We ran r²SCAN+rVV10 on Hf(NMe2)4 adsorbed on amorphous HfO2 with 6.7 OH per nm² (coverage 0.84 per nm², intact) (remark: one small patch, and a learned potential made the glass; at best metastable, as a reacted form is lower in r2SCAN+rVV10; a bond of the surface opens) and found that its deformation energy of the surface is 1.01 eV, its deformation energy of the adsorbate is 1.20 eV, its interaction energy of the deformed adsorbate and surface is -4.36 eV and its nonlocal dispersion term of the adsorption energy is -0.70 eV.